Simulation summary

We ran r2SCAN on Ti6ON2 (P-31m) and found that its cell volume per atom is 12.3 Å^3/atom.
When BaPd₂Bi₂ (P4/nmm) is calculated with r²SCAN+rVV10, the CIELAB lightness L* is 68, the redness (a*) is 20, the colour coordinate b* is 4 and the C*ab is 21.
We ran r²SCAN+rVV10 on Cs₃Pr₂YSe₆ (C2/m) and found that its electron effective mass for density of states calculations is 1.2 m0, its effective DOS Nc (T = 300 K) is 3.4e+19 cm⁻³, its energy separation to the next conduction band is 0.45 eV, its hole mass is 0.84 m0, its hole density-of-states effective mass is 1.5 m0 and its effective density of states in the valence band at 300 K is 4.7e+19 cm⁻³.
We ran r2SCAN on LaPdPO (P4/nmm) and found that its mean Bader charge on lanthanum atoms is 2.02 e, its mean Bader charge on palladium atoms is -0.18 e, its mean Bader charge on phosphorus atoms is -0.48 e and its mean Bader charge on oxygen atoms is -1.35 e.
We ran r2SCAN on Mg5InGa (C2/c) and found that its ε1 at 633 nm is -32 and its optical dielectric constant (imaginary part, 633 nm) is 27.
We ran r2SCAN on Ta₄Ru₅In (P4/mmm) and found that its interband ε2 at 0.5 eV is 59, its interband ε2 at 0.75 eV is 43, its interband ε2 at 1 eV is 27, its interband ε2 at 1.25 eV is 21, its interband ε2 at 1.5 eV is 16 and its interband ε2 at 2 eV is 19.
We ran r2SCAN on KV₃O₈ (P2₁/m) and found that its shear modulus of elasticity is 13.5 GPa, its Young's modulus E is 35.1 GPa, its ν is 0.30, its ρ is 3.32 g/cm^3, its bulk modulus (K) is 24.4 GPa and its universal anisotropic index is 25.
We ran r2SCAN on YCo2Ga (Pmma) and found that its NN Co–Co separation is 2.41 Å, its dNN(Co–Ga) is 2.56 Å and its dNN(Y–Co) is 2.82 Å.
We ran r²SCAN+rVV10 shifted to the HSE06 gap on GdRhCl₆ (C2) and found that its refractive index (589 nm, nearly ⊥ ab plane) is 2.00, its principal refractive index at 589 nm (6° from a) is 2.05 and its real part of the refractive index for E ∥ b at 589 nm is 2.05.
When RbGdTeS (R3m) is calculated with HSE06, the calculated Eg is 2.03 eV.
We ran r2SCAN on Cs2RbYF6 (P-1) and found that its effective mass mn* for electrons 3° away from [101̄] is 0.46 m0, its effective mass mn* for electrons 5° away from [11̄1] is 0.48 m0 and its me* at 14° from the (010) plane normal is 0.55 m0.
When RbK₂In₃I₆ (C2/m) is calculated with r²SCAN+rVV10, the rubidium electric field gradient (Vzz) is -0.76 ×10²¹ V/m², the EFG asymmetry parameter η at the Rb site is 0.66, the abs(CQ) for Rb is 2.47 MHz, the highest Rb NQR frequency is 1.32 MHz, the potassium electric field gradient (Vzz) is -0.27 ×10²¹ V/m² and the EFG asymmetry parameter η at the K site is 0.01.
We ran r²SCAN+U shifted to the HSE06 gap on Li₂VOF₄ (Cc) and found that its refractive index (589 nm, nearly ⊥ ab plane) is 1.52, its real part of the refractive index for E ∥ b at 589 nm is 1.53 and its principal refractive index at 589 nm (4° from a) is 1.85.
When CaScPt2Ga2 (P-3m1) is calculated with r2SCAN, the Fermi-level DOS including spin-orbit effects is 0.54 per eV per atom.
When YAuGa (P-6m2) is calculated with r2SCAN, the average interband ε₂ between 800 and 2500 nm is 30.
We ran r2SCAN on Zn₂GaTaN₄ (Pmn2₁) and found that its Zn 3d electron count per atom (filled states) is 10, its band center ε_3d − E_VBM of occupied Zn states is -5.16 eV, its Ga 4s electron count per atom (filled states) is 0.8, its band center ε_4s − E_VBM of occupied Ga states is -8.33 eV, its Ga 4p electron count per atom (filled states) is 1.0 and its band center ε_4p − E_VBM of occupied Ga states is -3.58 eV.
We ran r2SCAN on ReTc (P6̄m2) and found that its rhenium electric field gradient (Vzz) is 2.25 ×10²¹ V/m², its EFG asymmetry parameter η at the Re site is 0.00, its abs(CQ) for Re is 105 MHz, its highest Re NQR frequency is 31.6 MHz, its technetium electric field gradient (Vzz) is -5.53 ×10²¹ V/m² and its EFG asymmetry parameter η at the Tc site is 0.00.
When SnTc(PO4)2 (C2/m) is calculated with r2SCAN, the E_f is -2.02 eV atom⁻¹.
When Sr₂MnNi₃Ge₄ (P4̄m2) is calculated with r2SCAN, the shear modulus of elasticity is 45.1 GPa, the Young's modulus E is 115 GPa, the ν is 0.28, the ρ is 6.47 g/cm^3, the bulk modulus (K) is 85.7 GPa and the universal anisotropic index is 0.58.
When YMgCo₂Ge₂ (P3̄m1) is calculated with r2SCAN, the CIELAB lightness L* is 72, the redness (a*) is 1, the colour coordinate b* is 8 and the C*ab is 8.
When Ba2PtGaAl2 (P4mm) is calculated with r2SCAN, the optical reflectivity R at 450 nm is 54 %, the optical reflectivity R at 550 nm is 57 %, the optical reflectivity R at 633 nm is 61 % and the optical reflectivity R at 650 nm is 62 %.
When K₂SrCdF₆ (P2₁/c) is calculated with HSE06, the calculated Eg is 7.02 eV.
When Cs₅AgBi₂ (R3̄m) is calculated with HSE06, the calculated Eg is 1.00 eV.
When ScRuSb₂ (P4/nmm) is calculated with r2SCAN, the Sb 5p electron count per atom (filled states) is 3.4 and the occupied Sb 5p band center relative to the Fermi level is -3.60 eV.
When Bi₂MnTe₄ (R3̄m) is calculated with r²SCAN+rVV10, the mean Bader charge on bismuth atoms is 0.77 e, the mean Bader charge on manganese atoms is 1.01 e and the mean Bader charge on tellurium atoms is -0.64 e.
When SrCaTiO₄ (I4mm) is calculated with r2SCAN, the strontium electric field gradient (Vzz) is -5.24 ×10²¹ V/m², the EFG asymmetry parameter η at the Sr site is 0.00, the abs(CQ) for Sr is 38.6 MHz, the highest Sr NQR frequency is 6.44 MHz, the calcium electric field gradient (Vzz) is -2.86 ×10²¹ V/m² and the EFG asymmetry parameter η at the Ca site is 0.00.
We ran r2SCAN on Mo5Sb4 (I4/m) and found that its antimony electric field gradient (Vzz) is -19.3 ×10²¹ V/m², its EFG asymmetry parameter η at the Sb site is 0.35, its abs(CQ) for Sb is 254 MHz and its highest Sb NQR frequency is 74.4 MHz.
We ran r2SCAN on post-perovskite NaIrO₃ and found that its E_f is -1.19 eV atom⁻¹.
When GaSCl (Pmn2₁) is calculated with r²SCAN+rVV10 shifted to the HSE06 gap, the refractive index in the long-wavelength limit is 2.06, the high-frequency dielectric constant is 4.24, the n at 589 nm is 2.12, the birefringence in the long-wavelength limit is 0.045, the Δn at 589 nm is 0.057 and the reciprocal dispersive power is 25.
We ran r2SCAN on YPdTl (P6̄2m) and found that its mean Bader charge on yttrium atoms is 1.70 e, its mean Bader charge on palladium atoms is -1.16 e and its mean Bader charge on thallium atoms is -0.54 e.
When Zr₄CoBi (P2₁/m) is calculated with r2SCAN, the cobalt electric field gradient (Vzz) is 7.35 ×10²¹ V/m², the EFG asymmetry parameter η at the Co site is 0.33, the abs(CQ) for Co is 74.6 MHz, the highest Co NQR frequency is 15.8 MHz, the bismuth electric field gradient (Vzz) is -26.5 ×10²¹ V/m² and the EFG asymmetry parameter η at the Bi site is 0.93.
We ran r2SCAN on Pd₂AuGa (P4/mmm) and found that its Ga 4p electron count per atom (filled states) is 2.0 and its occupied Ga 4p band center relative to the Fermi level is -4.30 eV.